DFT results

We ran MACE-MPA-0 (machine-learned potential) on TaNiGa [P-6m2, #187] and found that its bulk modulus is 196 GPa.
When Ti2ZnNi3Al2 [P-4m2, #115] is calculated with DFT (PBEsol), the bulk modulus is 163 GPa.
We ran DFT (PBEsol) on Cs2SCl4Br2 [I4/mmm, #139] and found that its bulk modulus is 12 GPa.
When MgLa2HfO6 [R3, #146] is calculated with MACE-MPA-0 (machine-learned potential), the bulk modulus is 104 GPa.
When ordered Ba0.5Ca0.5Si2 [I-4m2, #119] is calculated with DFT (PBEsol), the bulk modulus is 59 GPa.
We ran HSE06 hybrid DFT on CrNi4 [I4/m, #87] and found that its bulk modulus is 241 GPa.
When VRuIrGa [F-43m, #216] is calculated with DFT-LDA, the bulk modulus is 279 GPa.
When CaCdSi2N4 [I-4, #82] is calculated with SevenNet-0 (machine-learned potential), the bulk modulus is 145 GPa.
When Al3BP2As2 [Pmm2, #25] is calculated with GFN1-xTB (tight binding), the bulk modulus is 83 GPa.
When Hg4CdSe2Te3 [Imm2, #44] is calculated with Stillinger-Weber (force field), the bulk modulus is 46 GPa.
We ran PET-MAD-S 1.6 (machine-learned potential) on Sr2YLuAg2Se6 [Cm, #8] and found that its bulk modulus is 53 GPa.
We ran DFT (PBEsol) on V4Nb3 [I4/mmm, #139] and found that its bulk modulus is 186 GPa.